DFT results

a near-interfacial Sn atom occupying one Si site in a stack of SiO2 on the polar planes of 4H-SiC (1.2 Å into the amorphous SiO2 from interface 2, the C face, (000-1), of 4H-SiC against SiO2, at a site bonded to 1 C + 3 O) was studied in TASK (remark: one site in one model; shallow levels aren't counted; includes a wider rearrangement of the stack; its depth differs with its charge), where its stable charge state q at E_F = E_V (4H-SiC) equals 0.00 e and its stable charge q for a Fermi energy at the 4H-SiC conduction-band edge equals -2 e.